Simulation summary

| compound | symmetry | functional | result |
|---|---|---|---|
| NbRu6Al5 | Cmmm | DFT (r2SCAN) | interband imaginary permittivity ε″ at 3 eV 20; interband imaginary permittivity ε″ at 5 eV 8.9 |
| Sc2Ti4In3C3 | C2/c | DFT (r2SCAN) | plasma frequency 3.12 eV; square root of the mean-square Fermi velocity 3.71 ×10⁵ m/s; resistivity–mean free path product (ρλ) 19.9 ×10⁻¹⁶ Ω m²; lowest Drude plasma frequency 1.25 eV; largest principal value of ωp 3.76 eV; figure of merit ρλ along the optimal transport axis 13.9 ×10⁻¹⁶ Ω m² |